Calculated properties

| compound | space group | case | theory | remark | result |
|---|---|---|---|---|---|
| clean monoclinic HfO<sub>2</sub>(001) surface | - | C atom (in C4H10Al; bonded to 2 H, C and Al, and to Hf of the surface) of reacted AlEt3 (split into C4H10Al (on Hf and O) and C2H5 (on Hf)), coverage 0.95 × 10¹⁴ cm⁻² | r2SCAN ΔSCF on r2SCAN+rVV10 geometries | not checked against measurements; the surface is metastable, as it has a lower form; other products may be lower | XPS chemical shift of C 1s with respect to C bound to 2 H, C and Al in gaseous triethylaluminium -0.51 eV; initial-state C 1s binding-energy shift with respect to C bonded to 2 H, C and Al in the gas-phase AlEt3 molecule 0.79 eV; carbon 1s core-level shift, final-state component, relative to C bonded to 2 H, C and Al in gaseous triethylaluminum (TEAl) -1.30 eV |
| silicon (100) surface (2×1) whose dimers each carry one hydrogen atom and one NH<sub>2</sub> group, with all the groups on the same side of the row | - | C atom (in C4F6; bonded to F and 2 C, and to Si of the surface; one of 2 alike) of reacted hexafluorobutadiene (turned into C4H4F6N2 (with H4N2 from the slab, on Si)), coverage 0.85 × 10¹⁴ cm⁻² | r2SCAN ΔSCF on r2SCAN+rVV10 geometries | not checked against measurements; other products may be lower | C 1s BE shift referenced to C bonded to 2 C and F in gas-phase C<sub>4</sub>F<sub>6</sub> -3.15 eV; initial-state part of the C 1s shift (relative to C bonded to 2 C and F in gaseous C4F6) -0.62 eV; final-state (screening) part of the C 1s shift (relative to C bonded to 2 C and F in gaseous C4F6) -2.53 eV |
| dried amorphous SiO<sub>2</sub> substrate with exposed, strained silicon sites and 1.4 × 10¹⁴ free OH groups per cm² | - | C atom (bonded to 3 H and C; one of 6 alike) of intact adsorbed SiH2(NHtBu)2, coverage 0.69 × 10¹⁴ cm⁻² | r2SCAN ΔSCF on r2SCAN+rVV10 geometries | not checked against measurements; one small patch, and a learned potential made the glass; the surface is metastable, as it has a lower form | core-level C 1s binding-energy shift (relative to C bonded to 3 H and C in gaseous SiH2(NHtBu)2) 0.67 eV; initial-state part of the C 1s shift (relative to C bonded to 3 H and C in gaseous SiH2(NHtBu)2) 1.39 eV; final-state (screening) part of the C 1s shift (relative to C bonded to 3 H and C in gaseous SiH2(NHtBu)2) -0.72 eV |
| amorphous InGaZnO<sub>4</sub> with 6.9 OH groups/nm² | - | C atom (in C12H33N4Zr; bonded to 3 H and C; one of 4 alike) of reacted Zr(NEtMe)4 (turned into C12H33N4Zr (with H from the slab, on Ga and O)), coverage 0.43 × 10¹⁴ cm⁻² | HSE06 ΔSCF on r2SCAN+rVV10 geometries | not checked against measurements; one small patch, and a learned potential made the glass; the surface is metastable, as it has a lower form; other products may be lower | C 1s CLS referenced to C bonded to 3 H and C in the free Zr(NEtMe)4 molecule -0.52 eV |
| BN | F-43m | C on B's site next to C on N's site, charge 0, atom: C with 1 C at 1.50 Å and 3 B at 1.58 Å, part of the defect | HSE06 ΔSCF on r2SCAN geometries | such values missed their lab check | C 1s core-level binding energy shift relative to substitutional C on the N site in charge state -1 2.11 eV |
| pristine tungsten (110) substrate | - | C atom (bonded to H and 2 C, and to W of the surface; one of 3 alike) of intact adsorbed aniline, coverage 0.88 × 10¹⁴ cm⁻² | RPBE ΔSCF on r2SCAN+rVV10 geometries | not checked against measurements | core-level C 1s binding-energy shift (relative to C bonded to H and 2 C in gaseous aniline, a mean over 3 such atoms, after adding the adsorbate-free surface's work function) -0.82 eV |
| β-Si<sub>3</sub>N<sub>4</sub>(0001) surface with 6.0 NH<sub>2</sub> and 6.0 NH groups per nm² | - | C atom (in a molecule with no bond to the surface; bonded to 3 H and C; one of 6 alike) of intact adsorbed SiH2(NHtBu)2, coverage 0.67 × 10¹⁴ cm⁻² | HSE06 ΔSCF on r2SCAN+rVV10 geometries | not checked against measurements | core-level C 1s binding-energy shift (relative to C bonded to 3 H and C in gaseous SiH2(NHtBu)2) -1.19 eV |
| bare Ru(0001) | - | C atom (bonded to 3 C and Ru; one of 3 alike) of intact adsorbed (2,4-dimethylpentadienyl)(ethylcyclopentadienyl)ruthenium, coverage 0.99 per nm² | RPBE ΔSCF on r2SCAN+rVV10 geometries | not checked against measurements; partly dissociated, with a bond stretched by over 18% | core-level C 1s binding-energy shift (relative to C bonded to 3 C and Ru in gaseous Ru(EtCp)(dmpd), a mean over 3 such atoms, after adding the adsorbate-free surface's work function) -0.44 eV |
| C | Fd-3m | Al on C's site next to B on C's site, charge 0, atom: C with 3 C at 1.50 to 1.52 Å and 1 Al at 1.78 Å, 1.8 Å from the defect | r2SCAN ΔSCF | such values missed their lab check; one k-point can split like atoms by about 0.3 eV | C 1s core-level shift (CLS) referenced to the ideal bulk crystal -2.17 eV; initial-state term of ΔE<sub>B</sub>(C 1s) (defective minus perfect crystal) -2.20 eV; core-hole screening component of the carbon 1s XPS chemical shift vs. the defect-free crystal 0.03 eV |
| 4H-SiC/SiO<sub>2</sub> heterostructure formed on the polar faces (model no. 4) | - | C atom (bonded to 1 C at 1.52 Å and 3 Si at 1.96 to 2.01 Å; 1.6 Å from the defect's centre; 1.3 Å into the 4H-SiC from the interface at the Si face (0001) of 4H-SiC) at a regular C-C bond with added F (charge +1; 0.2 Å into the 4H-SiC from the interface at the Si face (0001) of 4H-SiC) in a stack | HSE06 ΔSCF | atoms' shifts narrowly missed their lab check; one small model of the interface; the passivant doesn't stay bonded at the defect; a bond of the stack has broken; the named bond stays whole, and another breaks | C 1s binding energy shift with respect to the same atom without the defect 1.02 eV |
| bare β-Ga2O3(010) | - | C atom (in C4H12N2Si; bonded to 3 H and N; C-N 1.50 Å) of reacted SiH(NMe2)3 (split into C4H12N2Si (on Ga and O), H (on Ga) and C2H6N (on Ga)), coverage 0.73 per nm² | PBEsol ΔSCF on r2SCAN+rVV10 geometries | not checked against measurements; the surface is metastable, as it has a lower form; other products may be lower | shift in carbon 1s binding energy from that of carbon bonded to 3 H and N in tris(dimethylamino)silane vapour 0.65 eV |
| 4H-silicon carbide | - | defect pair of Be incorporated on the Si sublattice and vanadium incorporated on the Si sublattice, 4H polytype, charge -1, on the Si site with 4 C at 1.88 to 1.89 Å and the Si site with 4 C at 1.89 to 1.90 Å, atom: C with 1 V at 1.83 Å, 2 Si at 1.85 to 1.86 Å and 1 Be at 2.05 Å, 1.8 Å from the defect | HSE06 ΔSCF on r2SCAN geometries | such values missed their lab check | C 1s binding energy shift with respect to the corresponding site in the pristine bulk -0.87 eV; C 1s XPS chemical shift vs. the mean of all carbon sites in the defect-free crystal -0.89 eV |